Calculated properties

When NaBiO2 [Fdd2] is calculated with r²SCAN+rVV10, the density is 7.31 g/cm³, the energy above competing phases is 37 meV/atom and the cohesive energy is 3.82 eV/atom.
We ran PBE+U on F4 Li2 Mn1 [C2/m, #12] and found that its volume is 11.4 Å³/atom.